First-principles data

r²SCAN gives Cr4Mo3WN8 (P-3m1) (remark: doubtful: the cell and its end members may not have kept one structure) a ΔE<sub>mix</sub> vs. P-3m1 CrMoN<sub>2</sub> and P-3m1 CrWN<sub>2</sub> of -1.993 meV per atom.
PET-OMat-S (machine-learned potential) gives ordered CrMo<sub>0.5</sub>W<sub>0.5</sub>N<sub>2</sub> (P2/m) a ΔE<sub>mix</sub> vs. P-3m1 CrMoN<sub>2</sub> and P-3m1 CrWN<sub>2</sub> of -1.594 meV per atom.